formula, symmetry, theory, remark, magnetic moment [Bohr magnetons per atom]
monoclinic IrInFeS5, C2/m, r2SCAN+rVV10, the magnetic order is undecided, 0.0